Relaxed structures from a DFT study of these cases:
- a 2-atom W cluster on α-cristobalite SiO2(101) with 4.9 Si-H per nm²
- a single W adatom on α-cristobalite SiO2(101) with 4.9 Si-H per nm²
- a 3-atom W cluster on α-cristobalite SiO2(101) with 4.9 Si-H per nm²
- a 4-atom W cluster on α-cristobalite SiO2(101) with 4.9 Si-H per nm²
- a 5-atom W cluster on α-cristobalite SiO2(101) with 4.9 Si-H per nm²
- a 6-atom W cluster on α-cristobalite SiO2(101) with 4.9 Si-H per nm²

They can include metastable forms and reference structures, such as a clean host or a free molecule. Learned potentials proposed many of the starting structures, and made any amorphous part.

A slab (H16O56Si32W3), relaxed in r2SCAN+rVV10 with the first 40 atoms held:
107
Lattice="12.8567 0 0 -2.0524 12.6918 0 0 0 26.7" pbc="T T F"
H 7.08 2.814 2
H 3.353 5.987 2
H -0.375 9.16 2
H 8.755 12.333 2
H 1.73 0.184 2.474
H 10.859 3.357 2.474
H 7.132 6.53 2.474
H 3.405 9.703 2.474
O 5.86 1.102 3.332
O 2.133 4.275 3.332
O 11.262 7.448 3.332
O 7.535 10.621 3.332
Si 6.589 2.542 3.355
Si 2.862 5.715 3.355
Si -0.866 8.888 3.355
Si 8.264 12.061 3.355
Si 2.254 0.294 3.843
O 9.267 0.518 3.774
Si 11.383 3.467 3.843
O 5.539 3.691 3.774
Si 7.656 6.64 3.843
O 1.812 6.864 3.774
Si 3.929 9.813 3.843
O 10.941 10.037 3.774
O 0 2.816 3.898
O 9.129 5.989 3.898
O 5.402 9.162 3.898
O 1.675 12.335 3.898
Si 5.232 0.017 4.345
O 2.383 1.84 4.29
Si 1.505 3.19 4.345
O 11.512 5.013 4.29
Si 10.634 6.363 4.345
O 7.785 8.186 4.29
Si 6.907 9.536 4.345
O 4.058 11.359 4.29
O 7.806 2.578 4.414
O 4.078 5.75 4.414
O 0.351 8.923 4.414
O 9.48 12.096 4.414
Si 9.104 1.718 4.847
Si 5.375 4.896 4.836
Si 1.649 8.066 4.845
Si 10.778 11.238 4.846
O 10.407 2.673 4.865
O 6.681 5.845 4.87
O 2.954 9.018 4.864
O -0.774 12.192 4.864
O 5.28 0.643 5.833
O 1.54 3.819 5.834
O 10.665 6.985 5.837
O 6.939 10.161 5.836
O 8.899 1.125 6.331
O 5.16 4.311 6.331
O 1.446 7.471 6.328
O 10.579 10.644 6.331
Si 4.732 0.386 7.327
O 0.248 2.111 7.333
Si 0.991 3.546 7.327
O 9.376 5.272 7.334
Si 10.12 6.708 7.33
O 5.676 8.43 7.329
Si 6.398 9.88 7.329
O 1.898 11.665 7.347
O 3.733 1.592 7.716
O -0.043 4.709 7.748
O 9.072 7.865 7.746
Si 9.521 1.264 7.818
Si 5.807 4.452 7.791
Si 2.06 7.638 7.814
Si -1.659 10.795 7.818
O 5.339 11.019 7.755
O 10.995 0.611 7.872
O 7.263 3.786 7.86
O 3.534 6.971 7.868
O -0.189 10.133 7.883
O 2.223 9.195 8.219
O -1.512 12.349 8.244
Si 12.496 0.999 8.342
O 9.656 2.816 8.255
O 5.914 5.987 8.313
Si 1.313 10.53 8.345
O 5.944 0.402 8.394
O 2.206 3.576 8.392
Si 8.771 4.165 8.351
O 11.328 6.745 8.4
Si 5.025 7.362 8.353
O 7.61 9.922 8.395
O 8.552 0.477 8.836
Si -0.212 5.904 8.839
O 1.075 6.882 8.837
Si 8.915 9.063 8.833
O 10.218 10.022 8.838
Si 5.187 12.225 8.839
Si 3.489 2.717 8.861
O 4.81 3.723 8.87
H 12.518 1.507 9.722
H 8.771 4.677 9.727
H 5.06 7.865 9.737
H 1.342 11.018 9.731
H 3.337 2.117 10.183
H -0.396 5.369 10.191
H 8.725 8.53 10.185
H 4.993 11.696 10.191
W 5.017 4.942 10.862
W 3.295 4.842 12.289
W 5.384 3.818 12.756

A slab (H16O56Si32W3), relaxed in rev-vdW-DF2 with the first 40 atoms held:
107
Lattice="12.8567 0 0 -2.0524 12.6918 0 0 0 26.7" pbc="T T F"
H 7.08 2.814 2
H 3.353 5.987 2
H -0.375 9.16 2
H 8.755 12.333 2
H 1.73 0.184 2.474
H 10.859 3.357 2.474
H 7.132 6.53 2.474
H 3.405 9.703 2.474
O 5.86 1.102 3.332
O 2.133 4.275 3.332
O 11.262 7.448 3.332
O 7.535 10.621 3.332
Si 6.589 2.542 3.355
Si 2.862 5.715 3.355
Si -0.866 8.888 3.355
Si 8.264 12.061 3.355
Si 2.254 0.294 3.843
O 9.267 0.518 3.774
Si 11.383 3.467 3.843
O 5.539 3.691 3.774
Si 7.656 6.64 3.843
O 1.812 6.864 3.774
Si 3.929 9.813 3.843
O 10.941 10.037 3.774
O 0 2.816 3.898
O 9.129 5.989 3.898
O 5.402 9.162 3.898
O 1.675 12.335 3.898
Si 5.232 0.017 4.345
O 2.383 1.84 4.29
Si 1.505 3.19 4.345
O 11.512 5.013 4.29
Si 10.634 6.363 4.345
O 7.785 8.186 4.29
Si 6.907 9.536 4.345
O 4.058 11.359 4.29
O 7.806 2.578 4.414
O 4.078 5.75 4.414
O 0.351 8.923 4.414
O 9.48 12.096 4.414
Si 9.105 1.715 4.864
O 10.416 2.674 4.892
Si 5.375 4.885 4.865
O 6.687 5.842 4.893
Si 1.65 8.062 4.865
O 2.96 9.021 4.891
Si 10.779 11.235 4.865
O -0.766 12.194 4.891
O 5.275 0.645 5.847
O 1.535 3.83 5.844
O 10.676 7.003 5.844
O 6.946 10.182 5.841
O 8.888 1.114 6.356
O 5.149 4.269 6.359
O 1.439 7.462 6.359
O 10.567 10.639 6.359
Si 4.708 0.383 7.341
Si 0.966 3.564 7.338
O 9.351 5.27 7.305
Si 10.085 6.722 7.329
O 5.564 8.487 7.295
Si 6.346 9.912 7.326
O 0.256 2.104 7.365
O 1.87 11.653 7.364
O 3.675 1.588 7.719
O 9.019 7.879 7.731
O 5.302 11.087 7.731
Si 9.521 1.26 7.85
Si 5.818 4.482 7.827
O -0.096 4.716 7.753
O 10.996 0.582 7.905
O 7.266 3.76 7.886
Si 2.048 7.623 7.861
O -0.211 10.092 7.942
Si -1.68 10.783 7.862
O 3.511 6.923 7.957
O 5.971 6.049 8.185
O 9.699 2.825 8.27
O 2.226 9.186 8.279
O -1.497 12.34 8.304
O 5.896 0.437 8.447
Si 12.496 0.995 8.393
O 2.188 3.639 8.422
Si 8.777 4.16 8.356
O 11.268 6.758 8.448
Si 5.029 7.373 8.358
O 7.534 9.919 8.439
Si 1.297 10.523 8.395
Si 3.48 2.748 8.836
O 8.543 0.495 8.889
O 4.812 3.743 8.927
Si -0.265 5.902 8.872
O 1.039 6.877 8.892
Si 8.856 9.056 8.858
O 10.168 10.025 8.881
Si 5.158 12.253 8.874
H 8.854 4.755 9.742
H 5.11 7.879 9.742
H 12.511 1.518 9.775
H 1.334 11.034 9.781
H 3.314 2.208 10.202
H -0.448 5.343 10.223
H 8.675 8.491 10.208
H 4.965 11.677 10.216
W 5.749 3.931 11.179
W 7.794 4.748 11.583
W 7.404 2.509 11.949

A slab (H16O56Si32W3), relaxed in PBEsol with the first 40 atoms held:
107
Lattice="12.8567 0 0 -2.0524 12.6918 0 0 0 26.7" pbc="T T F"
H 7.08 2.814 2
H 3.353 5.987 2
H -0.375 9.16 2
H 8.755 12.333 2
H 1.73 0.184 2.474
H 10.859 3.357 2.474
H 7.132 6.53 2.474
H 3.405 9.703 2.474
O 5.86 1.102 3.332
O 2.133 4.275 3.332
O 11.262 7.448 3.332
O 7.535 10.621 3.332
Si 6.589 2.542 3.355
Si 2.862 5.715 3.355
Si -0.866 8.888 3.355
Si 8.264 12.061 3.355
Si 2.254 0.294 3.843
O 9.267 0.518 3.774
Si 11.383 3.467 3.843
O 5.539 3.691 3.774
Si 7.656 6.64 3.843
O 1.812 6.864 3.774
Si 3.929 9.813 3.843
O 10.941 10.037 3.774
O 0 2.816 3.898
O 9.129 5.989 3.898
O 5.402 9.162 3.898
O 1.675 12.335 3.898
Si 5.232 0.017 4.345
O 2.383 1.84 4.29
Si 1.505 3.19 4.345
O 11.512 5.013 4.29
Si 10.634 6.363 4.345
O 7.785 8.186 4.29
Si 6.907 9.536 4.345
O 4.058 11.359 4.29
O 7.806 2.578 4.414
O 4.078 5.75 4.414
O 0.351 8.923 4.414
O 9.48 12.096 4.414
Si 5.379 4.891 4.844
Si 1.647 8.071 4.838
Si 9.108 1.72 4.862
O 10.415 2.679 4.88
O 6.689 5.841 4.877
O 2.954 9.025 4.88
Si 10.783 11.237 4.862
O -0.768 12.198 4.879
O 5.297 0.657 5.839
O 1.573 3.836 5.835
O 10.691 7.003 5.837
O 6.871 10.024 5.893
O 5.22 4.239 6.327
O 1.393 7.512 6.339
O 8.943 1.157 6.374
O 10.615 10.673 6.373
Si 4.876 0.551 7.397
Si 1.145 3.672 7.385
Si 10.312 6.861 7.404
O 3.762 7.166 7.429
Si 6.497 9.969 7.478
O 0.396 2.257 7.551
O 9.62 5.416 7.619
O 1.978 11.881 7.59
Si 6.001 4.601 7.697
Si 2.293 7.767 7.659
O 5.512 11.233 7.748
O 11.132 0.686 7.821
Si 9.652 1.346 7.828
O 3.968 1.838 7.785
O 7.437 3.863 7.792
O 0.145 4.879 7.797
O 9.27 8.017 7.829
O -0.058 10.216 7.826
Si -1.538 10.879 7.829
O 6.187 6.178 7.917
O 5.77 8.659 8.043
O 2.382 9.321 8.122
O 9.834 2.905 8.243
O -1.359 12.443 8.224
O 11.649 7.029 8.33
O 7.869 10.201 8.323
O 6.141 0.617 8.404
Si 12.6 1.055 8.42
O 2.419 3.811 8.382
Si 8.902 4.22 8.434
Si 1.412 10.601 8.4
Si 5.036 7.265 8.547
Si 0.028 6.108 8.848
Si 3.719 2.995 8.897
O 1.455 6.988 8.887
Si 9.059 9.247 8.883
Si 5.347 12.385 8.876
O 8.732 0.624 8.95
O 5.028 4.043 8.95
O 10.419 10.143 8.957
H 12.533 1.428 9.852
H 8.766 4.566 9.869
H 1.382 10.879 9.856
H -0.184 5.668 10.243
H 8.761 8.741 10.239
H 5.092 11.842 10.228
H 3.555 2.455 10.262
W 4.963 5.678 10.597
W 3.049 6.923 10.612
H 6.148 6.439 11.612
W 3.182 5.315 12.12

A slab (H16O56Si32W3), relaxed in rev-vdW-DF2 with the first 40 atoms held:
107
Lattice="12.8567 0 0 -2.0524 12.6918 0 0 0 26.7" pbc="T T F"
H 7.08 2.814 2
H 3.353 5.987 2
H -0.375 9.16 2
H 8.755 12.333 2
H 1.73 0.184 2.474
H 10.859 3.357 2.474
H 7.132 6.53 2.474
H 3.405 9.703 2.474
O 5.86 1.102 3.332
O 2.133 4.275 3.332
O 11.262 7.448 3.332
O 7.535 10.621 3.332
Si 6.589 2.542 3.355
Si 2.862 5.715 3.355
Si -0.866 8.888 3.355
Si 8.264 12.061 3.355
Si 2.254 0.294 3.843
O 9.267 0.518 3.774
Si 11.383 3.467 3.843
O 5.539 3.691 3.774
Si 7.656 6.64 3.843
O 1.812 6.864 3.774
Si 3.929 9.813 3.843
O 10.941 10.037 3.774
O 0 2.816 3.898
O 9.129 5.989 3.898
O 5.402 9.162 3.898
O 1.675 12.335 3.898
Si 5.232 0.017 4.345
O 2.383 1.84 4.29
Si 1.505 3.19 4.345
O 11.512 5.013 4.29
Si 10.634 6.363 4.345
O 7.785 8.186 4.29
Si 6.907 9.536 4.345
O 4.058 11.359 4.29
O 7.806 2.578 4.414
O 4.078 5.75 4.414
O 0.351 8.923 4.414
O 9.48 12.096 4.414
Si 9.106 1.715 4.867
O 10.415 2.675 4.89
Si 5.375 4.886 4.852
O 6.684 5.847 4.895
Si 1.649 8.063 4.861
O 2.964 9.018 4.891
Si 10.781 11.234 4.867
O -0.766 12.194 4.89
O 5.275 0.656 5.845
O 1.55 3.838 5.839
O 10.668 7.007 5.841
O 6.929 10.142 5.857
O 5.161 4.224 6.326
O 8.906 1.121 6.364
O 1.421 7.469 6.35
O 10.577 10.642 6.364
Si 1 3.584 7.345
O 9.336 5.317 7.343
Si 10.102 6.753 7.342
Si 4.745 0.45 7.365
O 0.28 2.128 7.372
Si 6.409 9.963 7.383
O 1.918 11.716 7.434
O 5.623 8.547 7.525
O -0.063 4.742 7.749
O 9.054 7.927 7.745
O 5.376 11.156 7.749
Si 9.563 1.297 7.847
O 3.752 1.676 7.757
Si 5.849 4.432 7.774
O 3.542 6.95 7.836
Si 2.066 7.647 7.834
O 11.028 0.6 7.9
O 7.292 3.72 7.888
O -0.153 10.122 7.897
Si -1.628 10.799 7.851
O 6.025 6.021 8.096
O 9.749 2.865 8.246
O 2.278 9.209 8.241
O -1.456 12.36 8.281
O 5.966 0.515 8.438
Si 12.531 1.008 8.39
O 2.214 3.666 8.427
Si 8.795 4.179 8.375
O 11.305 6.786 8.435
Si 5.037 7.303 8.366
O 7.644 10.029 8.435
Si 1.342 10.538 8.404
O 8.584 0.578 8.924
Si 3.513 2.815 8.908
O 4.834 3.841 8.936
Si -0.228 5.929 8.866
O 1.077 6.908 8.88
Si 8.922 9.107 8.875
O 10.259 10.038 8.907
Si 5.209 12.321 8.886
H 12.543 1.511 9.779
H 8.784 4.677 9.764
H 1.351 10.985 9.812
H 5.119 7.529 9.884
H 3.359 2.238 10.25
H -0.416 5.379 10.219
H 8.704 8.55 10.221
H 4.997 11.753 10.229
W 4.86 5.566 10.676
W 3.056 5.603 12.061
W 5.258 5.315 12.858

A slab (H16O56Si32W4), relaxed in r2SCAN+rVV10 with the first 40 atoms held:
108
Lattice="12.8567 0 0 -2.0524 12.6918 0 0 0 26.7" pbc="T T F"
H 7.08 2.814 2
H 3.353 5.987 2
H -0.375 9.16 2
H 8.755 12.333 2
H 1.73 0.184 2.474
H 10.859 3.357 2.474
H 7.132 6.53 2.474
H 3.405 9.703 2.474
O 5.86 1.102 3.332
O 2.133 4.275 3.332
O 11.262 7.448 3.332
O 7.535 10.621 3.332
Si 6.589 2.542 3.355
Si 2.862 5.715 3.355
Si -0.866 8.888 3.355
Si 8.264 12.061 3.355
Si 2.254 0.294 3.843
O 9.267 0.518 3.774
Si 11.383 3.467 3.843
O 5.539 3.691 3.774
Si 7.656 6.64 3.843
O 1.812 6.864 3.774
Si 3.929 9.813 3.843
O 10.941 10.037 3.774
O 0 2.816 3.898
O 9.129 5.989 3.898
O 5.402 9.162 3.898
O 1.675 12.335 3.898
Si 5.232 0.017 4.345
O 2.383 1.84 4.29
Si 1.505 3.19 4.345
O 11.512 5.013 4.29
Si 10.634 6.363 4.345
O 7.785 8.186 4.29
Si 6.907 9.536 4.345
O 4.058 11.359 4.29
O 7.806 2.578 4.414
O 4.078 5.75 4.414
O 0.351 8.923 4.414
O 9.48 12.096 4.414
Si 9.103 1.719 4.846
Si 5.376 4.892 4.847
Si 1.649 8.064 4.844
Si 10.778 11.238 4.849
O 10.408 2.674 4.866
O 6.681 5.846 4.867
O 2.953 9.018 4.868
O -0.774 12.193 4.865
O 5.279 0.668 5.825
O 1.545 3.809 5.838
O 10.656 6.994 5.834
O 6.939 10.164 5.835
O 8.898 1.126 6.33
O 5.165 4.301 6.332
O 1.451 7.452 6.329
O 10.572 10.651 6.336
O 1.849 11.672 7.243
Si 4.682 0.397 7.298
O 0.169 2.151 7.341
Si 0.964 3.555 7.32
O 9.309 5.309 7.322
Si 10.067 6.734 7.312
O 5.603 8.481 7.328
Si 6.361 9.91 7.321
O 3.65 1.572 7.704
O -0.049 4.761 7.691
O 9.05 7.914 7.724
O 5.327 11.084 7.713
Si 9.483 1.296 7.828
Si 5.764 4.467 7.825
Si 2.075 7.673 7.803
Si -1.69 10.829 7.832
O 10.946 0.62 7.937
O 7.224 3.785 7.918
O 3.518 6.981 7.941
O -0.22 10.165 7.908
O 2.205 9.24 8.144
O 9.644 2.856 8.231
O 5.926 6.022 8.236
O -1.538 12.388 8.233
Si 8.733 4.189 8.347
Si 1.294 10.564 8.29
O 5.853 0.388 8.411
Si 12.456 1.026 8.363
O 2.148 3.581 8.42
O 11.273 6.75 8.395
Si 5.038 7.371 8.367
O 7.554 9.937 8.413
O 8.468 0.558 8.84
Si 3.477 2.738 8.823
O 4.761 3.721 8.846
Si -0.262 5.925 8.789
O 1.048 6.921 8.842
Si 8.878 9.097 8.828
O 10.165 10.076 8.845
Si 5.137 12.254 8.828
H 1.44 11.229 9.626
H 12.511 1.532 9.741
H 8.787 4.703 9.724
H 5.11 7.88 9.743
H 3.305 2.167 10.163
H -0.356 5.383 10.157
H 8.708 8.541 10.174
H 4.969 11.697 10.172
W 1.034 7.628 11.146
W 1.305 10.565 11.594
W -0.418 9.148 11.985
W 2.648 8.843 12.183

A slab (H16O56Si32W4), relaxed in r2SCAN+rVV10 with the first 40 atoms held:
108
Lattice="12.8567 0 0 -2.0524 12.6918 0 0 0 26.7" pbc="T T F"
H 7.08 2.814 2
H 3.353 5.987 2
H -0.375 9.16 2
H 8.755 12.333 2
H 1.73 0.184 2.474
H 10.859 3.357 2.474
H 7.132 6.53 2.474
H 3.405 9.703 2.474
O 5.86 1.102 3.332
O 2.133 4.275 3.332
O 11.262 7.448 3.332
O 7.535 10.621 3.332
Si 6.589 2.542 3.355
Si 2.862 5.715 3.355
Si -0.866 8.888 3.355
Si 8.264 12.061 3.355
Si 2.254 0.294 3.843
O 9.267 0.518 3.774
Si 11.383 3.467 3.843
O 5.539 3.691 3.774
Si 7.656 6.64 3.843
O 1.812 6.864 3.774
Si 3.929 9.813 3.843
O 10.941 10.037 3.774
O 0 2.816 3.898
O 9.129 5.989 3.898
O 5.402 9.162 3.898
O 1.675 12.335 3.898
Si 5.232 0.017 4.345
O 2.383 1.84 4.29
Si 1.505 3.19 4.345
O 11.512 5.013 4.29
Si 10.634 6.363 4.345
O 7.785 8.186 4.29
Si 6.907 9.536 4.345
O 4.058 11.359 4.29
O 7.806 2.578 4.414
O 4.078 5.75 4.414
O 0.351 8.923 4.414
O 9.48 12.096 4.414
Si 9.098 1.72 4.843
Si 5.375 4.891 4.848
Si 1.649 8.063 4.847
Si 10.778 11.241 4.845
O 10.407 2.668 4.868
O 6.679 5.846 4.865
O 2.952 9.021 4.866
O -0.769 12.185 4.869
O 5.264 0.63 5.843
O 1.568 3.848 5.819
O 10.696 6.991 5.831
O 6.956 10.173 5.827
O 8.846 1.145 6.335
O 5.176 4.296 6.334
O 1.441 7.47 6.331
O 10.577 10.667 6.351
O 0.461 1.994 7.254
Si 1.064 3.49 7.31
O 9.365 5.304 7.317
Si 10.164 6.707 7.327
O 5.634 8.439 7.28
Si 6.415 9.849 7.308
Si 4.793 0.363 7.361
O 2.053 11.594 7.437
O 11.09 0.751 7.604
Si 9.603 1.325 7.751
O 3.744 1.492 7.822
Si 5.812 4.449 7.814
O -0.051 4.566 7.772
O 3.549 6.927 7.849
Si 2.068 7.568 7.818
O 9.184 7.911 7.753
Si -1.626 10.799 7.814
O 5.396 11.025 7.752
O 7.28 3.784 7.862
O -0.15 10.173 7.851
O 9.677 2.855 8.232
O 5.965 6.005 8.232
Si 12.521 1.052 8.325
Si 8.772 4.193 8.338
Si 5.045 7.335 8.313
O 2.194 9.11 8.296
O 6.074 0.457 8.361
O 2.28 3.591 8.369
O 11.381 6.673 8.385
O 7.622 9.845 8.368
Si 1.354 10.487 8.394
O -1.56 12.319 8.38
O 8.72 0.445 8.838
Si -0.192 5.79 8.835
O 1.12 6.739 8.82
Si 5.279 12.243 8.802
Si 3.556 2.726 8.868
O 4.863 3.679 8.862
Si 8.925 9.042 8.892
O 10.267 10.024 8.904
H 12.544 1.747 9.617
H 8.796 4.702 9.715
H 5.068 7.871 9.682
H 1.324 10.964 9.782
H 3.338 2.228 10.227
H -0.388 5.285 10.196
H 8.755 8.436 10.207
H 5.151 11.764 10.191
W 9.893 11.625 10.575
W 7.803 12.449 10.786
W 10.799 0.957 12.49
W 9.984 11.828 12.86

A slab (H16O56Si32W4), relaxed in r2SCAN+rVV10 with the first 40 atoms held:
108
Lattice="12.8567 0 0 -2.0524 12.6918 0 0 0 26.7" pbc="T T F"
H 7.08 2.814 2
H 3.353 5.987 2
H -0.375 9.16 2
H 8.755 12.333 2
H 1.73 0.184 2.474
H 10.859 3.357 2.474
H 7.132 6.53 2.474
H 3.405 9.703 2.474
O 5.86 1.102 3.332
O 2.133 4.275 3.332
O 11.262 7.448 3.332
O 7.535 10.621 3.332
Si 6.589 2.542 3.355
Si 2.862 5.715 3.355
Si -0.866 8.888 3.355
Si 8.264 12.061 3.355
Si 2.254 0.294 3.843
O 9.267 0.518 3.774
Si 11.383 3.467 3.843
O 5.539 3.691 3.774
Si 7.656 6.64 3.843
O 1.812 6.864 3.774
Si 3.929 9.813 3.843
O 10.941 10.037 3.774
O 0 2.816 3.898
O 9.129 5.989 3.898
O 5.402 9.162 3.898
O 1.675 12.335 3.898
Si 5.232 0.017 4.345
O 2.383 1.84 4.29
Si 1.505 3.19 4.345
O 11.512 5.013 4.29
Si 10.634 6.363 4.345
O 7.785 8.186 4.29
Si 6.907 9.536 4.345
O 4.058 11.359 4.29
O 7.806 2.578 4.414
O 4.078 5.75 4.414
O 0.351 8.923 4.414
O 9.48 12.096 4.414
Si 9.103 1.72 4.846
Si 5.376 4.891 4.847
Si 1.649 8.063 4.848
Si 10.773 11.238 4.845
O 10.408 2.674 4.863
O 6.679 5.848 4.864
O 2.955 9.014 4.865
O -0.776 12.187 4.868
O 5.297 0.685 5.814
O 1.562 3.808 5.836
O 10.659 7.016 5.819
O 6.936 10.168 5.83
O 8.911 1.129 6.333
O 5.174 4.306 6.335
O 1.459 7.468 6.344
O 10.537 10.66 6.343
O 1.973 11.633 7.239
Si 4.742 0.381 7.298
Si 1.028 3.562 7.335
O 9.34 5.326 7.322
Si 10.123 6.735 7.309
Si 6.456 9.935 7.35
O 0.228 2.159 7.364
O 5.756 8.484 7.449
O 3.685 1.525 7.727
O 0.045 4.777 7.73
Si 9.524 1.311 7.819
Si 5.801 4.448 7.819
Si 2.122 7.684 7.802
O 9.129 7.927 7.753
O -0.141 10.214 7.755
Si -1.614 10.844 7.78
O 5.408 11.08 7.776
O 10.989 0.636 7.902
O 7.27 3.781 7.871
O 3.581 7.011 7.879
O 9.693 2.872 8.209
O 2.265 9.238 8.179
O -1.519 12.383 8.243
Si 8.767 4.195 8.333
O 5.955 5.997 8.255
O 11.362 6.739 8.331
O 7.739 10.052 8.336
Si 1.35 10.574 8.313
O 5.939 0.421 8.383
Si 12.487 1.036 8.366
O 2.232 3.572 8.409
Si 5.085 7.355 8.398
Si 3.535 2.704 8.834
O 4.833 3.669 8.845
Si -0.194 5.939 8.831
Si 8.954 9.111 8.84
Si 5.198 12.284 8.849
O 8.537 0.575 8.858
O 1.137 6.931 8.893
O 10.347 10.019 8.906
H 1.389 11.21 9.633
H 8.797 4.695 9.714
H 12.524 1.518 9.752
H 5.075 7.806 9.794
H 3.35 2.155 10.179
H -0.335 5.382 10.184
H 8.706 8.616 10.193
H 5.003 11.759 10.202
W -1.186 9.54 10.863
W 0.566 8.024 10.957
W 0.775 9.873 12.481
W -0.952 8.494 12.985

A slab (H16O56Si32W4), relaxed in r2SCAN+rVV10 with the first 40 atoms held:
108
Lattice="12.8567 0 0 -2.0524 12.6918 0 0 0 26.7" pbc="T T F"
H 7.08 2.814 2
H 3.353 5.987 2
H -0.375 9.16 2
H 8.755 12.333 2
H 1.73 0.184 2.474
H 10.859 3.357 2.474
H 7.132 6.53 2.474
H 3.405 9.703 2.474
O 5.86 1.102 3.332
O 2.133 4.275 3.332
O 11.262 7.448 3.332
O 7.535 10.621 3.332
Si 6.589 2.542 3.355
Si 2.862 5.715 3.355
Si -0.866 8.888 3.355
Si 8.264 12.061 3.355
Si 2.254 0.294 3.843
O 9.267 0.518 3.774
Si 11.383 3.467 3.843
O 5.539 3.691 3.774
Si 7.656 6.64 3.843
O 1.812 6.864 3.774
Si 3.929 9.813 3.843
O 10.941 10.037 3.774
O 0 2.816 3.898
O 9.129 5.989 3.898
O 5.402 9.162 3.898
O 1.675 12.335 3.898
Si 5.232 0.017 4.345
O 2.383 1.84 4.29
Si 1.505 3.19 4.345
O 11.512 5.013 4.29
Si 10.634 6.363 4.345
O 7.785 8.186 4.29
Si 6.907 9.536 4.345
O 4.058 11.359 4.29
O 7.806 2.578 4.414
O 4.078 5.75 4.414
O 0.351 8.923 4.414
O 9.48 12.096 4.414
Si 9.101 1.718 4.85
Si 5.376 4.891 4.847
Si 1.648 8.07 4.843
Si 10.771 11.237 4.84
O 10.406 2.673 4.865
O 6.68 5.849 4.866
O 2.961 9.009 4.867
O -0.781 12.19 4.864
O 5.289 0.651 5.827
O 1.582 3.839 5.823
O 10.695 7 5.83
O 6.948 10.159 5.838
O 8.901 1.13 6.34
O 5.179 4.304 6.336
O 1.447 7.481 6.342
O 10.517 10.639 6.324
Si 4.847 0.289 7.342
O 0.306 2.098 7.27
Si 1.085 3.504 7.317
Si 10.23 6.695 7.338
O 9.478 5.275 7.366
Si 6.565 9.907 7.381
O -0.002 10.27 7.448
O 2.24 11.477 7.374
O 5.934 8.427 7.519
Si -1.477 10.825 7.678
O 11.046 0.62 7.797
Si 9.574 1.275 7.805
O 3.727 1.366 7.808
O 7.326 3.8 7.816
Si 5.827 4.401 7.814
O 0.057 4.658 7.787
O 3.644 7.095 7.76
Si 2.132 7.637 7.786
O 9.208 7.85 7.823
O 5.5 11 7.883
O 9.723 2.826 8.239
O -1.472 12.357 8.164
O 6.112 0.465 8.338
Si 12.54 1 8.284
Si 8.815 4.159 8.338
O 5.925 5.937 8.314
O 7.902 10.05 8.305
O 2.308 3.493 8.366
O 11.49 6.743 8.352
Si 5.123 7.336 8.395
O 2.082 9.11 8.445
Si 1.294 10.645 8.467
Si 3.587 2.607 8.843
O 4.904 3.55 8.823
Si 9.108 9.112 8.815
O 10.554 9.935 8.841
O 8.672 0.495 8.886
Si -0.115 5.851 8.857
O 1.26 6.762 8.89
Si 5.289 12.264 8.887
H 12.561 1.501 9.664
H 8.798 4.654 9.723
H 5.02 7.779 9.793
H 3.373 2.127 10.213
H -0.33 5.364 10.22
H 8.91 8.705 10.214
H 5.042 11.8 10.255
W 1.092 8.626 10.531
W -0.914 9.767 10.631
W 0.717 11.438 10.799
H 2.227 0.093 11.831
W 2.089 10.032 12.047

A slab (H16O56Si32W4), relaxed in r2SCAN+rVV10 with the first 40 atoms held:
108
Lattice="12.8567 0 0 -2.0524 12.6918 0 0 0 26.7" pbc="T T F"
H 7.08 2.814 2
H 3.353 5.987 2
H -0.375 9.16 2
H 8.755 12.333 2
H 1.73 0.184 2.474
H 10.859 3.357 2.474
H 7.132 6.53 2.474
H 3.405 9.703 2.474
O 5.86 1.102 3.332
O 2.133 4.275 3.332
O 11.262 7.448 3.332
O 7.535 10.621 3.332
Si 6.589 2.542 3.355
Si 2.862 5.715 3.355
Si -0.866 8.888 3.355
Si 8.264 12.061 3.355
Si 2.254 0.294 3.843
O 9.267 0.518 3.774
Si 11.383 3.467 3.843
O 5.539 3.691 3.774
Si 7.656 6.64 3.843
O 1.812 6.864 3.774
Si 3.929 9.813 3.843
O 10.941 10.037 3.774
O 0 2.816 3.898
O 9.129 5.989 3.898
O 5.402 9.162 3.898
O 1.675 12.335 3.898
Si 5.232 0.017 4.345
O 2.383 1.84 4.29
Si 1.505 3.19 4.345
O 11.512 5.013 4.29
Si 10.634 6.363 4.345
O 7.785 8.186 4.29
Si 6.907 9.536 4.345
O 4.058 11.359 4.29
O 7.806 2.578 4.414
O 4.078 5.75 4.414
O 0.351 8.923 4.414
O 9.48 12.096 4.414
Si 9.1 1.72 4.842
Si 5.375 4.892 4.847
Si 1.649 8.063 4.847
Si 10.777 11.239 4.848
O 10.408 2.669 4.867
O 6.68 5.846 4.864
O 2.951 9.021 4.865
O -0.77 12.185 4.868
O 5.26 0.632 5.842
O 1.568 3.856 5.816
O 10.702 6.984 5.831
O 6.945 10.173 5.828
O 8.857 1.14 6.332
O 5.179 4.297 6.334
O 1.442 7.472 6.332
O 10.571 10.667 6.352
O 0.391 2.052 7.25
Si 1.036 3.529 7.303
O 9.317 5.365 7.346
Si 10.143 6.754 7.327
O 5.591 8.46 7.279
Si 6.389 9.862 7.307
Si 4.752 0.377 7.35
O 1.984 11.623 7.418
O 11.069 0.727 7.663
O -0.058 4.633 7.746
O 9.202 8.003 7.698
O 5.378 11.052 7.74
Si 9.592 1.342 7.756
O 3.717 1.528 7.789
Si 5.801 4.465 7.818
Si 2.056 7.592 7.822
Si -1.644 10.822 7.82
O 7.267 3.796 7.891
O 3.527 6.934 7.88
O -0.182 10.154 7.883
O 9.681 2.886 8.191
O 5.952 6.023 8.224
Si 12.525 1.054 8.317
Si 8.764 4.216 8.347
Si 5.029 7.35 8.321
O 2.194 9.141 8.272
O -1.523 12.353 8.322
O 6.014 0.451 8.375
O 2.242 3.606 8.377
O 11.348 6.71 8.401
O 7.58 9.847 8.383
Si 1.327 10.5 8.386
O 8.657 0.501 8.833
Si -0.215 5.835 8.833
O 1.088 6.796 8.833
Si 5.242 12.261 8.795
Si 3.53 2.747 8.851
O 4.833 3.704 8.858
Si 8.899 9.068 8.9
O 10.229 10.087 8.923
H 12.566 1.697 9.634
H 8.807 4.685 9.737
H 5.07 7.883 9.69
H 1.321 10.978 9.776
H 8.752 8.325 10.147
H 3.321 2.23 10.206
H -0.401 5.302 10.184
H 5.138 11.789 10.192
W 9.73 11.41 10.778
W 7.718 12.57 10.818
W 11.368 0.709 12.382
W 8.624 11.303 12.887
